SiBrI₂(ads) → SiI₂(ads) + Br(ads) on hexagonal MoSi₂(10-11) (Si termination) by rev-vdW-DF2 (remark: the surface itself rearranges) -> transition-state Br–Si bond length for the bond being broken 2.88 Å, imaginary frequency of the transition state (magnitude, rigid slab) 101 cm^-1, net QTAIM charge on the adsorbate in the transition state -0.51 e, ZPVE correction to the forward barrier height -0.02 eV
cleavage of adsorbed SiBr₄ into adsorbed SiBr₃ and one Br adatom on the Si-terminated (021) face of TiSi₂ in the C49 structure (lattice constants ordered a < c < b) by rev-vdW-DF2 -> transition-state Br–Si bond length for the bond being broken 2.67 Å, imaginary frequency of the transition state (magnitude, rigid slab) 38 cm^-1, net QTAIM charge on the adsorbate in the transition state -0.53 e, ZPVE correction to the forward barrier height -0.03 eV
elementary step SiBrI₂* + * → SiI₂* + Br* on Mo₃Si(110) with Si termination by rev-vdW-DF2 -> transition-state Br–Si bond length for the bond being broken 3.21 Å, imaginary frequency of the transition state (magnitude, rigid slab) 82 cm^-1, net QTAIM charge on the adsorbate in the transition state -0.53 e, ZPVE correction to the forward barrier height -0.01 eV